Computed values

* gaseous AlH(nBu), name: butylhydridoaluminium: ωB97M-V//ωB97X-D3(BJ) Al 3p character of the vertically ionized orbital 50 %, Al 3s character of the vertically ionized orbital 23 %, C 2p character of the vertically ionized orbital 10 %, H 1s character of the vertically ionized orbital 9 %, fraction of the vertically ionized orbital outside the occupied free-atom shells 6 %, r.m.s. radius of the orbital that loses an electron on vertical ionisation 1.9 Å
* gaseous AlH(iPr), name: hydrido(isopropyl)aluminium: ωB97M-V//ωB97X-D3(BJ) Al 3p character of the vertically ionized orbital 48 %, Al 3s character of the vertically ionized orbital 22 %, C 2p character of the vertically ionized orbital 12 %, H 1s character of the vertically ionized orbital 10 %, fraction of the vertically ionized orbital outside the occupied free-atom shells 6 %, r.m.s. radius of the orbital that loses an electron on vertical ionisation 1.9 Å